compound  system  functional  remark  EB(C 1s) (adsorbate-free surface E_vac = 0, calibrated to one experimental line) [eV]
OH-terminated amorphous SiO₂ (4.1 OH nm⁻²)  C atom (in C4H11O3Si; bonded to 3 H and C; one of 2 alike) of the adsorbed product of the step O-Si(OEt)3* + H2O → O-Si(OH)(OEt)2* + EtOH (earlier: Si(OEt)4 binds at O-H and loses OEt as EtOH), adsorbed at a surface density of 0.69 × 10¹⁴ per cm²  r2SCAN ΔSCF on r2SCAN+rVV10 geometries  its lab check passed, but had no case like this; one small patch, and a learned potential made the glass; the surface is metastable, as it has a lower form; the product may have lower forms  290.51